First-principles data

Within DD-RSH-CAM, a Si-on-N substitution (6-fold site) in ZnHfN2 [P3m1] (1/18 substitution) (remark: doubtful) is found to have a calculated largest gap near E_F of 1.128 eV. PtCu [Pmc2_1] was studied in r2SCAN+SOC, where its electronic density of states near the Fermi level (within about 0.4 eV) equals 0.671 states/eV per atom. the ScBiO4(001) surface [P2/c] (film thickness 8.0 Å) was studied in HISS, where its calculated band-gap energy equals 2.85 eV. Within HSE06+D3(BJ), Bi substituting for Te in AuTeH [P-1] (1 in 12) (remark: doubtful: it includes the strain energy of another functional's geometry) is found to have an energy of substitution of 0.69 eV. Within r2SCAN50, a neutral S self-interstitial in MgZn7SSe7 [Cm] (32-atom supercell) is found to have a calculated largest gap near E_F of 4.965 eV and a calculated electronic gap between occupied and empty levels of 4.965 eV. W3VSe8 [P-6m2] was studied in TM, where its electronic density of states near the Fermi level (within about 0.4 eV) equals 0.162 states/eV per atom, its degree of spin polarisation around E_F equals -21.24 % and its maximum site-projected spin moment equals 0.927 μB. The neutral Te vacancy (next to 4 Hg) in CdHg3S2Te2 [Amm2] (32-atom supercell) was studied in r2SCAN, where its average outward breathing displacement of the defect's nearest neighbours equals -0.109 Å and its largest displacement of a host atom equals 0.842 Å. Ni2SnTe2 [P6_3/mmc] was studied in TM, where its electronic density of states near the Fermi level (within about 0.2 eV) equals 0.622 states/eV per atom. Within SevenNet-0+D3(BJ) (machine-learned potential), the neutral Mg vacancy in MgCd2ZnTe4 [Pmm2] (32-atom host supercell, chemical potentials taken from the elemental phases) is found to have an E_f of 2.25 eV. Within mBEEF, the neutral Fr vacancy in Fr2AgBiCl6 [Fm-3m] (30-atom host supercell, chemical potentials taken from the elemental phases) (remark: doubtful: it includes the strain energy of another functional's geometry) is found to have an E_f of 4.77 eV. Within HSE12, the Sr2TeBr2(11-20) surface [P-3m1] (film thickness 4.7 Å) is found to have an ionization energy of 6.17 eV. Within OFR2, a Mg-on-Na substitution (next to 8 Na) in Na5Li3 [Im-3m] (1/20 substitution) (remark: doubtful: the cell isn't fully relaxed) is found to have an energy of substitution of 0.30 eV. Within r2SCAN+rVV10, Hf2TaS4Se2 [P3m1] is found to have an electronic density of states near the Fermi level (within about 0.4 eV) of 0.258 states/eV per atom. the CsRbOsO4(100) surface [I-4] (film thickness 16.6 Å) was studied in HSEsol+SOC, where its calculated minimum direct energy gap equals 2.269 eV. the SnSiGe2(110) surface [Imm2] (hydrogen-terminated film, 11.8 Å thick) was studied in vdW-DF, where its CBM depth below vacuum equals 3.54 eV. Within r2SCAN, a neutral Rh antisite on the W site in WMoRh2Co4 [Amm2] (32-atom supercell) is found to have an electronic density of states near the Fermi level (within about 0.4 eV) of 0.723 states/eV per atom, a degree of spin polarisation around E_F of -7.56 %, a total magnetic moment per cell of 18.85 μB and a maximum site-projected spin moment of 1.553 μB. CaCuZnAl [R3m] was studied in HSEsol, where its electronic density of states near the Fermi level (within about 0.4 eV) equals 0.338 states/eV per atom. Within PBEsol+DMFT, the neutral Ni vacancy in VNiGa [I4mm] (27-atom supercell) is found to have a long-time d-shell moment in the paramagnet (maximum over sites) of 0.372 μB and a maximum short-time (τ = 0) d-shell moment of 1.955 μB. Within r2SCAN+rVV10, a neutral Ni antisite on the As site (5-fold site) in Y2Ni4CuAs3 [P-4m2] (30-atom host supercell, chemical potentials taken from the elemental phases) is found to have an E_f of 2.90 eV. FrAg3S2 [P-3m1] was studied in PBE0, where its median optical excitation energy equals 6.665 eV. Within rVV10, a Cl-on-Ga substitution in hexagonal gallium telluride (1/16 substitution) is found to have an electronic density of states near the Fermi level (within about 0.4 eV) of 0.202 states/eV per atom. Within r2SCAN, the Mn3Pd7(100) surface [C2/m] (film thickness 6.8 Å) (remark: not the ground state) is found to have an electronic density of states near the Fermi level (within about 0.2 eV) of 0.621 states/eV per atom, a degree of spin polarisation around E_F of -24.95 % and a maximum site-projected spin moment of 4.290 μB. Within SCAN+rVV10, RhPtNi2Ge2 [P4mm] is found to have an electronic density of states near the Fermi level (within about 0.4 eV) of 0.504 states/eV per atom. Within r2SCAN+rVV10, TaPt2Se5Te [Cm] is found to have an electronic density of states near the Fermi level (within about 0.4 eV) of 0.282 states/eV per atom.